Q: What does PET-OMat-S (machine-learned potential) give for Gd4Fe3ReSi4 in I-42m?
A: The incompressibility is 63 GPa.

Q: What does PET-OMat-S (machine-learned potential) give for IrCu3Al6 in P3m1?
A: The incompressibility is 114 GPa.

Q: What does rev-vdW-DF2 give for LaH2Br in R-3m?
A: The incompressibility is 33 GPa.

Q: What does PET-OMAD-S+D3(BJ) (machine-learned potential) give for sodium yttrium chloride in R-3?
A: The incompressibility is 24 GPa.

Task: estimate the WC result for lithium in Im-3m.
Answer: incompressibility 13 GPa
In experiments on Li (Im-3m), the bulk modulus is 11.6 GPa (isothermal).

Q: What does SevenNet-l3i5 (machine-learned potential) give for CaSbO3 in C2/m (in the SrSbO3 lattice)?
A: The incompressibility is 97 GPa.

Q: What does PET-OMat-S (machine-learned potential) give for Ca2FeN2 in C2/m (remark: not the ground state)?
A: The incompressibility is 71 GPa.

Task: estimate the PET-MAD-S 1.6+D3(BJ) (machine-learned potential) result for In3Al2N2As3 in Imm2.
Answer: incompressibility 90 GPa

Task: estimate the PET-OMat-S (machine-learned potential) result for Fe5Sn in Cmmm.
Answer: incompressibility 118 GPa

Q: What does DFT-PBEsol give for Nb6AlSnC2 in Fm-3m?
A: The incompressibility is 201 GPa.

Task: estimate the DFT-r2SCAN result for NbZn2Co in P4/mmm.
Answer: incompressibility 166 GPa

Q: What does MACE-MPA-0 (machine-learned potential) give for Ag5Sn2 in P4/mmm?
A: The incompressibility is 58 GPa.

Q: What does r2SCAN+D3(BJ) give for Mo2VReS8 in Imm2?
A: The incompressibility is 59 GPa.

Task: estimate the DFT-PBEsol result for KAuCdS2 in P2/c (in the KAuCdSe2 lattice).
Answer: incompressibility 13 GPa

Task: estimate the PET-MAD-S 1.6 (machine-learned potential) result for Rb2SeCl6 in Fm-3m.
Answer: incompressibility 15 GPa

Q: What does PET-OMat-S (machine-learned potential) give for Fe2Co3Pt2Ni in Amm2?
A: The incompressibility is 192 GPa.